Relaxed structures from a DFT study of Al(acac)Cl adsorbed on Al-terminated NiAl(100)

They can include metastable forms and reference structures, such as a clean host or a free molecule. Learned potentials proposed many of the starting structures, and made any amorphous part.

A slab (Al49C5ClH7Ni36O2), relaxed in rev-vdW-DF2 with the first 48 atoms held:
100
Lattice="10.3862 0 0 -3.9947 9.5872 0 0 0 25" pbc="T T F"
Al 1.997 0.4 6
Al 5.992 1.198 6
Al -0.399 1.997 6
Al 3.595 2.796 6
Al 7.59 3.595 6
Al 1.198 4.394 6
Al 5.193 5.193 6
Al -1.198 5.992 6
Al 2.796 6.791 6
Al 6.791 7.59 6
Al 0.399 8.389 6
Al 4.394 9.188 6
Ni 0 0 7.44
Ni 3.995 0.799 7.44
Ni 7.989 1.598 7.44
Ni 1.598 2.397 7.44
Ni 5.593 3.196 7.44
Ni -0.799 3.995 7.44
Ni 3.196 4.794 7.44
Ni 7.19 5.593 7.44
Ni 0.799 6.392 7.44
Ni 4.794 7.19 7.44
Ni -1.598 7.989 7.44
Ni 2.397 8.788 7.44
Al 1.997 0.4 8.881
Al 5.992 1.198 8.881
Al -0.399 1.997 8.881
Al 3.595 2.796 8.881
Al 7.59 3.595 8.881
Al 1.198 4.394 8.881
Al 5.193 5.193 8.881
Al -1.198 5.992 8.881
Al 2.796 6.791 8.881
Al 6.791 7.59 8.881
Al 0.399 8.389 8.881
Al 4.394 9.188 8.881
Ni 0 0 10.321
Ni 3.995 0.799 10.321
Ni 7.989 1.598 10.321
Ni 1.598 2.397 10.321
Ni 5.593 3.196 10.321
Ni -0.799 3.995 10.321
Ni 3.196 4.794 10.321
Ni 7.19 5.593 10.321
Ni 0.799 6.392 10.321
Ni 4.794 7.19 10.321
Ni -1.598 7.989 10.321
Ni 2.397 8.788 10.321
Al 1.992 0.401 11.764
Al 5.995 1.192 11.771
Al -0.418 1.997 11.772
Al 3.588 2.797 11.771
Al 7.563 3.577 11.761
Al 1.193 4.41 11.766
Al 5.187 5.161 11.761
Al -1.191 6.029 11.763
Al 2.803 6.774 11.772
Al 6.822 7.611 11.763
Al 0.403 8.384 11.765
Al 4.411 9.189 11.766
Ni 3.99 0.793 13.2
Ni 1.593 2.405 13.245
Ni -0.869 4.043 13.158
Ni 7.191 5.594 13.179
Ni 4.865 7.144 13.158
Ni 2.406 8.787 13.245
Ni 0.037 0.028 13.299
Ni 7.936 1.576 13.297
Ni 5.552 3.135 13.298
Ni 3.196 4.736 13.297
Ni 0.81 6.437 13.3
Ni -1.551 8.059 13.352
Al -0.453 2.068 14.569
Al 7.568 3.619 14.603
Al 1.129 4.405 14.556
Al 5.224 5.182 14.603
Al -1.223 5.994 14.596
Al 2.883 6.769 14.571
Al 6.802 7.568 14.596
Al 4.431 9.128 14.556
Al 1.98 0.465 14.658
Al 5.978 1.181 14.708
Al 3.584 2.776 14.707
Al 0.466 8.399 14.659
O 2.304 0.827 16.424
O 0.676 8.837 16.424
C 5.467 0.64 16.637
C 3.278 2.098 16.636
H 1.519 3.295 17.106
H 3.254 9.066 17.111
C 4.436 1.464 17.392
C 6.626 0.279 17.542
C 2.498 3.029 17.539
Al -0.656 9.404 17.535
H 7.265 1.165 17.691
H 3.068 3.961 17.688
H 4.868 2.113 18.162
H 2.312 2.576 18.531
H 2.283 9.522 18.533
Cl -1.632 7.939 18.703

A slab (Al49C5ClH7Ni36O2), relaxed in rev-vdW-DF2 with the first 48 atoms held:
100
Lattice="10.3862 0 0 -3.9947 9.5872 0 0 0 25" pbc="T T F"
Al 1.997 0.4 6
Al 5.992 1.198 6
Al -0.399 1.997 6
Al 3.595 2.796 6
Al 7.59 3.595 6
Al 1.198 4.394 6
Al 5.193 5.193 6
Al -1.198 5.992 6
Al 2.796 6.791 6
Al 6.791 7.59 6
Al 0.399 8.389 6
Al 4.394 9.188 6
Ni 0 0 7.44
Ni 3.995 0.799 7.44
Ni 7.989 1.598 7.44
Ni 1.598 2.397 7.44
Ni 5.593 3.196 7.44
Ni -0.799 3.995 7.44
Ni 3.196 4.794 7.44
Ni 7.19 5.593 7.44
Ni 0.799 6.392 7.44
Ni 4.794 7.19 7.44
Ni -1.598 7.989 7.44
Ni 2.397 8.788 7.44
Al 1.997 0.4 8.881
Al 5.992 1.198 8.881
Al -0.399 1.997 8.881
Al 3.595 2.796 8.881
Al 7.59 3.595 8.881
Al 1.198 4.394 8.881
Al 5.193 5.193 8.881
Al -1.198 5.992 8.881
Al 2.796 6.791 8.881
Al 6.791 7.59 8.881
Al 0.399 8.389 8.881
Al 4.394 9.188 8.881
Ni 0 0 10.321
Ni 3.995 0.799 10.321
Ni 7.989 1.598 10.321
Ni 1.598 2.397 10.321
Ni 5.593 3.196 10.321
Ni -0.799 3.995 10.321
Ni 3.196 4.794 10.321
Ni 7.19 5.593 10.321
Ni 0.799 6.392 10.321
Ni 4.794 7.19 10.321
Ni -1.598 7.989 10.321
Ni 2.397 8.788 10.321
Al 1.983 0.395 11.726
Al 3.6 2.82 11.738
Al 5.193 5.177 11.743
Al 6.8 7.585 11.739
Al 6.018 1.202 11.77
Al -0.404 2.009 11.779
Al 7.609 3.576 11.785
Al 1.19 4.433 11.785
Al -1.168 5.975 11.789
Al 2.768 6.782 11.777
Al 0.396 8.38 11.783
Al 4.364 9.19 11.758
Ni 4.787 7.163 13.125
Ni 3.975 0.827 13.151
Ni 1.61 2.42 13.19
Ni 7.206 5.573 13.164
Ni -1.58 7.977 13.239
Ni 6.342 9.572 13.203
Ni 8.053 1.589 13.311
Ni 5.598 3.19 13.261
Ni 3.227 4.802 13.3
Ni 2.334 8.779 13.263
Ni -0.786 3.968 13.376
Ni 0.778 6.487 13.399
Al 1.924 0.362 14.474
Al 6.756 7.558 14.542
Al 6.028 1.189 14.59
Al 3.614 2.782 14.563
Al 7.565 3.595 14.644
Al 1.235 4.411 14.592
Al 5.24 5.231 14.575
Al -1.25 6.005 14.643
Al 2.844 6.813 14.631
Al 4.384 9.116 14.58
Al -0.331 1.955 14.724
Al 0.357 8.523 14.81
O 1.719 0.579 16.297
O 3.514 2.482 16.418
C 0.638 1.577 16.596
Al 3.514 0.588 16.808
C 1.226 2.839 17.093
C 2.525 3.248 17.066
H 9.675 0.008 17.249
H 3.728 5.027 17.192
C -0.274 0.941 17.639
H 0.538 3.478 17.657
C 3.083 4.397 17.83
H 9.285 1.623 17.891
H 2.287 5.022 18.257
H 0.282 0.703 18.562
H 3.713 4.01 18.648
Cl 3.755 0.509 18.929

A slab (Al49C5ClH7Ni36O2), relaxed in rev-vdW-DF2 with the first 48 atoms held:
100
Lattice="10.3862 0 0 -3.9947 9.5872 0 0 0 25" pbc="T T F"
Al 1.997 0.4 6
Al 5.992 1.198 6
Al -0.399 1.997 6
Al 3.595 2.796 6
Al 7.59 3.595 6
Al 1.198 4.394 6
Al 5.193 5.193 6
Al -1.198 5.992 6
Al 2.796 6.791 6
Al 6.791 7.59 6
Al 0.399 8.389 6
Al 4.394 9.188 6
Ni 0 0 7.44
Ni 3.995 0.799 7.44
Ni 7.989 1.598 7.44
Ni 1.598 2.397 7.44
Ni 5.593 3.196 7.44
Ni -0.799 3.995 7.44
Ni 3.196 4.794 7.44
Ni 7.19 5.593 7.44
Ni 0.799 6.392 7.44
Ni 4.794 7.19 7.44
Ni -1.598 7.989 7.44
Ni 2.397 8.788 7.44
Al 1.997 0.4 8.881
Al 5.992 1.198 8.881
Al -0.399 1.997 8.881
Al 3.595 2.796 8.881
Al 7.59 3.595 8.881
Al 1.198 4.394 8.881
Al 5.193 5.193 8.881
Al -1.198 5.992 8.881
Al 2.796 6.791 8.881
Al 6.791 7.59 8.881
Al 0.399 8.389 8.881
Al 4.394 9.188 8.881
Ni 0 0 10.321
Ni 3.995 0.799 10.321
Ni 7.989 1.598 10.321
Ni 1.598 2.397 10.321
Ni 5.593 3.196 10.321
Ni -0.799 3.995 10.321
Ni 3.196 4.794 10.321
Ni 7.19 5.593 10.321
Ni 0.799 6.392 10.321
Ni 4.794 7.19 10.321
Ni -1.598 7.989 10.321
Ni 2.397 8.788 10.321
Al 3.614 2.8 11.749
Al 1.205 4.379 11.717
Al -1.236 6 11.743
Al 0.397 8.384 11.747
Al 1.996 0.38 11.764
Al 6.04 1.183 11.768
Al -0.401 1.995 11.764
Al 7.585 3.606 11.757
Al 5.201 5.209 11.785
Al 2.798 6.788 11.767
Al 6.749 7.61 11.799
Al 4.402 9.19 11.803
Ni 0.765 6.352 13.144
Ni 4.056 0.797 13.155
Ni 1.625 2.364 13.209
Ni 5.63 3.166 13.215
Ni -0.788 4.009 13.186
Ni 3.186 4.804 13.213
Ni -0.008 0.103 13.316
Ni 8.062 1.652 13.336
Ni 7.144 5.657 13.344
Ni -1.617 7.974 13.266
Ni 2.394 8.715 13.254
Ni 4.669 7.167 13.361
Al 1.247 4.329 14.486
Al 2.074 0.401 14.589
Al 6.02 1.169 14.601
Al 3.642 2.757 14.565
Al 7.597 3.65 14.573
Al 5.138 5.142 14.629
Al -1.191 6.006 14.569
Al 6.721 7.671 14.601
Al 0.399 8.408 14.571
Al 4.366 9.207 14.641
Al -0.346 2.084 14.73
Al 2.651 6.751 14.803
O 1.023 4.126 16.307
O -0.885 5.915 16.424
C 0.027 3.043 16.605
Al 1.008 5.923 16.813
C -1.236 3.627 17.103
C -1.649 4.924 17.072
H 6.946 6.11 17.172
H 1.598 1.694 17.256
C 0.665 2.13 17.646
H 8.512 2.938 17.665
C 7.579 5.479 17.823
H -0.017 1.303 17.898
H 6.959 4.682 18.253
H 0.903 2.687 18.569
H -2.433 6.123 18.636
Cl 1.091 6.162 18.934

A slab (Al49C5ClH7Ni36O2), relaxed in rev-vdW-DF2 with the first 48 atoms held:
100
Lattice="10.3862 0 0 -3.9947 9.5872 0 0 0 25" pbc="T T F"
Al 1.997 0.4 6
Al 5.992 1.198 6
Al -0.399 1.997 6
Al 3.595 2.796 6
Al 7.59 3.595 6
Al 1.198 4.394 6
Al 5.193 5.193 6
Al -1.198 5.992 6
Al 2.796 6.791 6
Al 6.791 7.59 6
Al 0.399 8.389 6
Al 4.394 9.188 6
Ni 0 0 7.44
Ni 3.995 0.799 7.44
Ni 7.989 1.598 7.44
Ni 1.598 2.397 7.44
Ni 5.593 3.196 7.44
Ni -0.799 3.995 7.44
Ni 3.196 4.794 7.44
Ni 7.19 5.593 7.44
Ni 0.799 6.392 7.44
Ni 4.794 7.19 7.44
Ni -1.598 7.989 7.44
Ni 2.397 8.788 7.44
Al 1.997 0.4 8.881
Al 5.992 1.198 8.881
Al -0.399 1.997 8.881
Al 3.595 2.796 8.881
Al 7.59 3.595 8.881
Al 1.198 4.394 8.881
Al 5.193 5.193 8.881
Al -1.198 5.992 8.881
Al 2.796 6.791 8.881
Al 6.791 7.59 8.881
Al 0.399 8.389 8.881
Al 4.394 9.188 8.881
Ni 0 0 10.321
Ni 3.995 0.799 10.321
Ni 7.989 1.598 10.321
Ni 1.598 2.397 10.321
Ni 5.593 3.196 10.321
Ni -0.799 3.995 10.321
Ni 3.196 4.794 10.321
Ni 7.19 5.593 10.321
Ni 0.799 6.392 10.321
Ni 4.794 7.19 10.321
Ni -1.598 7.989 10.321
Ni 2.397 8.788 10.321
Al 1.978 0.386 11.738
Al 3.594 2.811 11.726
Al 5.201 5.186 11.739
Al 6.806 7.596 11.743
Al 5.999 1.205 11.783
Al -0.438 1.991 11.785
Al 7.617 3.574 11.789
Al 1.186 4.394 11.779
Al -1.173 5.982 11.785
Al 2.783 6.818 11.758
Al 0.406 8.364 11.77
Al 4.392 9.217 11.777
Ni 4.817 7.207 13.124
Ni 3.961 0.806 13.151
Ni 1.581 2.377 13.189
Ni 5.611 3.184 13.239
Ni 3.191 4.846 13.204
Ni 7.215 5.585 13.165
Ni 0.833 6.337 13.311
Ni -1.59 7.987 13.261
Ni 2.381 8.85 13.262
Ni 6.396 9.556 13.3
Ni 7.894 1.579 13.399
Ni -0.769 3.994 13.375
Al 3.602 2.878 14.475
Al 5.209 5.237 14.542
Al 2.017 0.388 14.563
Al -0.401 1.958 14.591
Al 7.558 3.637 14.642
Al -1.207 6.015 14.643
Al 2.86 6.829 14.58
Al 6.775 7.532 14.574
Al 0.422 8.36 14.59
Al 4.392 9.135 14.63
Al 1.264 4.347 14.722
Al 5.852 1.185 14.81
O 3.322 2.984 16.297
O 2.257 0.596 16.417
C 1.986 3.598 16.595
Al 4.003 1.323 16.808
C 1.167 1.215 17.064
C 1.046 2.571 17.091
H 2.916 5.447 17.246
H 6.378 9.008 17.186
C 2.223 4.685 17.637
H 0.19 2.96 17.652
C 0.319 0.257 17.825
H 1.276 5.187 17.89
H 9.822 0.753 18.25
H 2.657 4.263 18.56
H -3.078 9.411 18.644
Cl 4.17 1.129 18.929

A slab (Al49C5ClH7Ni36O2), relaxed in rev-vdW-DF2 with the first 48 atoms held:
100
Lattice="10.3862 0 0 -3.9947 9.5872 0 0 0 25" pbc="T T F"
Al 1.997 0.4 6
Al 5.992 1.198 6
Al -0.399 1.997 6
Al 3.595 2.796 6
Al 7.59 3.595 6
Al 1.198 4.394 6
Al 5.193 5.193 6
Al -1.198 5.992 6
Al 2.796 6.791 6
Al 6.791 7.59 6
Al 0.399 8.389 6
Al 4.394 9.188 6
Ni 0 0 7.44
Ni 3.995 0.799 7.44
Ni 7.989 1.598 7.44
Ni 1.598 2.397 7.44
Ni 5.593 3.196 7.44
Ni -0.799 3.995 7.44
Ni 3.196 4.794 7.44
Ni 7.19 5.593 7.44
Ni 0.799 6.392 7.44
Ni 4.794 7.19 7.44
Ni -1.598 7.989 7.44
Ni 2.397 8.788 7.44
Al 1.997 0.4 8.881
Al 5.992 1.198 8.881
Al -0.399 1.997 8.881
Al 3.595 2.796 8.881
Al 7.59 3.595 8.881
Al 1.198 4.394 8.881
Al 5.193 5.193 8.881
Al -1.198 5.992 8.881
Al 2.796 6.791 8.881
Al 6.791 7.59 8.881
Al 0.399 8.389 8.881
Al 4.394 9.188 8.881
Ni 0 0 10.321
Ni 3.995 0.799 10.321
Ni 7.989 1.598 10.321
Ni 1.598 2.397 10.321
Ni 5.593 3.196 10.321
Ni -0.799 3.995 10.321
Ni 3.196 4.794 10.321
Ni 7.19 5.593 10.321
Ni 0.799 6.392 10.321
Ni 4.794 7.19 10.321
Ni -1.598 7.989 10.321
Ni 2.397 8.788 10.321
Al -0.403 1.97 11.737
Al 1.202 4.395 11.723
Al 2.807 6.792 11.739
Al 2.016 0.377 11.768
Al 5.993 1.227 11.765
Al 3.624 2.777 11.764
Al 7.559 3.606 11.771
Al 5.188 5.207 11.793
Al -1.238 5.995 11.752
Al 6.8 7.59 11.785
Al 0.393 8.397 11.773
Al 4.408 9.195 11.76
Ni 1.612 2.39 13.107
Ni -0.8 3.952 13.11
Ni 3.193 4.758 13.214
Ni 0.745 6.374 13.175
Ni 2.407 8.808 13.186
Ni 4.028 0.776 13.325
Ni 8.005 1.647 13.286
Ni 5.571 3.246 13.318
Ni 7.112 5.618 13.319
Ni -1.558 7.988 13.331
Ni -3.961 9.569 13.287
Ni 4.808 7.224 13.35
Al 1.162 4.343 14.531
Al -1.183 5.902 14.545
Al 2.678 6.735 14.467
Al 2.01 0.461 14.603
Al 6.016 1.219 14.572
Al -0.337 2.031 14.565
Al 3.538 2.797 14.628
Al 7.623 3.635 14.621
Al 4.398 9.254 14.573
Al 6.871 7.614 14.671
Al 0.451 8.347 14.701
Al 5.113 5.192 14.757
O 2.519 6.996 16.305
O 4.245 8.96 16.441
Al 4.4 7.044 16.547
C 1.406 7.961 16.579
Cl 6.891 7.696 16.968
C 7.218 0.1 17.073
C 1.941 9.231 17.1
H 8.335 1.939 17.157
H 0.081 6.347 17.171
H 5.217 0.266 17.643
C 0.479 7.288 17.584
C 7.728 1.29 17.813
H -0.376 7.941 17.817
H 6.904 1.883 18.231
H 1.011 7.049 18.522
H 8.387 0.961 18.634
